DFT results

compound  theory  remark  result
ZrTe3 (001)/AlF3 (11-20) junction  r²SCAN+rVV10  this method failed a lab check: work of separation  work of separation per unit area 0.231 J m-2
ScPO4 (110)/Nb2O5 (100) junction  r²SCAN+rVV10  -  work of separation per unit area 0.679 J m-2; d_min (film–substrate) 2.13 Å; interface dipole (ID) 0.528 eV
Ta (110)/BaS (100) junction, coincidence cell 2  r²SCAN+rVV10  this method failed a lab check: work of separation  work of separation per unit area 1.26 J m-2
Pm-3m TmTl(110) on Fm-3m InTe(110)  r²SCAN+rVV10  -  work of separation per unit area 1.47 J m-2; d_min (film–substrate) 2.93 Å; Φ(film) − Φ(substrate) -0.641 eV
RbF (100)/Rb2HgO2 (001) junction  r²SCAN+rVV10  -  work of separation per unit area 0.569 J m-2; d_min (film–substrate) 2.68 Å; interface dipole (ID) 1.07 eV
Fm-3m Rb2TeCl6(100) on Immm LiC(011)  r²SCAN+rVV10  -  work of separation per unit area 0.166 J m-2; d_min (film–substrate) 2.69 Å; interface dipole (ID) -0.0953 eV
PdCu3 (110)/RbO (011) junction  r²SCAN+rVV10  this method failed a lab check: work of separation  work of separation per unit area 0.646 J m-2
Ta2AlC (0001)/Ga (111) junction  r²SCAN+rVV10  -  work of separation per unit area 3.61 J m-2; d_min (film–substrate) 2.64 Å; Φ(film) − Φ(substrate) 0.693 eV
Zr3O (11-23)/ZnTe (100) junction  r²SCAN+rVV10  this method failed a lab check: work of separation  work of separation per unit area 1.95 J m-2
Ru4Si3 (001)/Mo (110) junction  r²SCAN+rVV10  -  work of separation per unit area 4.76 J m-2; d_min (film–substrate) 2.41 Å; Φ(film) − Φ(substrate) -0.0989 eV
Pa-3 PdSb2(110) on I41/amd Sn(100)  r²SCAN+rVV10  -  work of separation per unit area 1.41 J m-2; d_min (film–substrate) 2.68 Å; Φ(film) − Φ(substrate) 0.281 eV
tetragonal MoO2 (100)/Mg2NF (101) junction, coincidence cell 2  r²SCAN+rVV10  this method failed a lab check: work of separation  work of separation per unit area 0.770 J m-2
KMgF3 (110)/ScAlN2 (110) [wurtzite (10-10)] junction  r²SCAN+rVV10  -  work of separation per unit area 1.15 J m-2; d_min (film–substrate) 1.79 Å; interface dipole (ID) -0.439 eV
SnTe (100)/PbF2 (110) junction  r²SCAN+rVV10  -  work of separation per unit area 0.315 J m-2; d_min (film–substrate) 2.23 Å; interface dipole (ID) 0.816 eV
Ag (111)/NdNbO4 (22-1) junction, coincidence cell 3  r²SCAN+rVV10  this method failed a lab check: work of separation  work of separation per unit area 0.812 J m-2
rhombohedral MoS2 (0001)/ZnSiAs2 (101) junction  r²SCAN+rVV10  -  work of separation per unit area 0.219 J m-2; d_min (film–substrate) 2.98 Å; interface dipole (ID) 0.0717 eV